Computed values

Calculations on a Zn atom (bonded to 4 O; 3.72 Å from the defect) at interstitial H (charge -1; as H on metal; nearest metals Ga at 1.6 Å, Zn at 2.1 Å, In at 2.7 Å, Zn at 3.2 Å and Ga at 3.3 Å) in amorphous In-Ga-Zn-O (In:Ga:Zn = 1:3:6) with LAK on r²SCAN geometries (remark: such values missed their lab check; a learned potential made the glass; usually not the lowest form at this charge; includes a lasting rearrangement of the glass) yield a zinc-67 quadrupolar coupling C_Q of 43.4 MHz.

Calculations on a Zn atom (with a share of the trapped electrons; neighbours O at 1.99, 2.00 and 2.08 Å; nearest metal Ga at 2.39 Å; 1.59 Å from the defect) at an O vacancy (charge 0; the missing O was bonded to 1 Ga and 2 Zn; nearest metals Ga at 1.4 Å, Zn at 1.6 Å, Zn at 2.2 Å, Ga at 3.1 Å and Ga at 3.5 Å) in amorphous GaZnO_x (Ga/Zn = 1/1) with r2SCAN meta-GGA (remark: such values missed their lab check; a learned potential made the glass) yield a zinc-67 quadrupolar coupling C_Q of 18.3 MHz and an electric-field-gradient (EFG) asymmetry η of 0.65.

Calculations on a Zn atom (bonded to 4 O; 2.52 Å from the defect) at interstitial H (charge +1; as a hydroxyl; nearest metals Zn at 2.5 Å, Zn at 2.5 Å, In at 2.8 Å, In at 2.8 Å and Ga at 2.9 Å) in amorphous InGaZnO4 of low density (5.24 g/cm³) with LAK on r²SCAN geometries (remark: such values missed their lab check; a learned potential made the glass; includes a lasting rearrangement of the glass) yield a zinc-67 quadrupolar coupling C_Q of 29.1 MHz.

With LAK on r²SCAN geometries, we obtain for a Zn atom (bonded to 4 O; 3.51 Å from the defect) at interstitial H (charge -1; as H on metal; nearest metals Zn at 1.7 Å, Zn at 1.7 Å, In at 2.8 Å, Ga at 3.0 Å and Zn at 3.4 Å) in amorphous In-Ga-Zn-O (In:Ga:Zn = 1:1:4) (remark: such values missed their lab check; a learned potential made the glass; usually not the lowest form at this charge) a zinc-67 quadrupolar coupling C_Q of 20.5 MHz.

With HSE06 on r²SCAN geometries, we obtain for a Zn atom (bonded to 4 O; 2.64 Å from the defect) (the lower in coupling of 2 such) at interstitial H (charge +1; as a hydroxyl; nearest metals Zn at 2.5 Å, Zn at 2.5 Å, Zn at 2.6 Å, Zn at 2.6 Å and Zn at 2.6 Å) in amorphous InZnO_x (In/Zn = 1/3) (remark: such values missed their lab check; a learned potential made the glass; includes a lasting rearrangement of the glass) a zinc-67 quadrupolar coupling C_Q of -27.5 MHz.

Calculations on a Zn atom (bonded to 4 O at 1.91 to 2.02 Å) in amorphous InZnO_x (In/Zn = 1/1) (defect-free, melt-quenched sample 3) with r2SCAN meta-GGA (remark: such values missed their lab check; a learned potential made the glass) yield a zinc-67 quadrupolar coupling C_Q of 11.1 MHz and an electric-field-gradient (EFG) asymmetry η of 0.74.

Calculations on a Zn atom (neighbours O at 1.97, 1.99, 2.08 and 2.18 Å; H at 1.78 Å; nearest metal Zn at 2.82 Å; 1.78 Å from the defect) at interstitial H (charge -1; as H on metal; nearest metals Zn at 1.8 Å, In at 1.8 Å, Ga at 2.3 Å, Zn at 2.6 Å and In at 3.5 Å) in amorphous In-Ga-Zn-O (In:Ga:Zn = 3:1:2) with HSE06 on r²SCAN geometries (remark: such values missed their lab check; a learned potential made the glass; usually not the lowest form at this charge; the sign means little, as η is near 1) yield a zinc-67 quadrupolar coupling C_Q of 12.4 MHz and an electric-field-gradient (EFG) asymmetry η of 0.93.

With LAK on r²SCAN geometries, we obtain for a Zn atom (bonded to 5 O; 3.90 Å from the defect) at an O vacancy holding two H (charge 0; as two H on metals; the missing O was bonded to 2 In and 1 Ga; nearest metals In at 1.8 Å, Ga at 1.8 Å, In at 2.3 Å, Ga at 3.1 Å and Ga at 3.2 Å) in amorphous In-Ga-Zn-O (In:Ga:Zn = 1:3:2) (remark: such values missed their lab check; a learned potential made the glass) a zinc-67 quadrupolar coupling C_Q of -14.0 MHz.